Computed values

Q: What does DFT-r2SCAN give for Sc3HfTa2P6 in No. 12?
A: The average of the 6 shortest interatomic distances from the Ta site is 2.557 angstrom.

Q: What does DFT-r2SCAN give for Ca2LaTaO6 in No. 12?
A: The average of the 6 shortest interatomic distances from the Ta site is 2.000 angstrom.

Q: What does r²SCAN+D3(BJ) give for TaB2F8 in No. 12?
A: The average of the 6 shortest interatomic distances from the Ta site is 2.202 angstrom.

Q: What does DFT-r2SCAN give for Mg2TaO3 in No. 12?
A: The average of the 6 shortest interatomic distances from the Ta site is 2.246 angstrom.

Q: What does DFT-r2SCAN give for TaW2S4 in C2/m?
A: The average of the 6 shortest interatomic distances from the Ta site is 2.500 angstrom.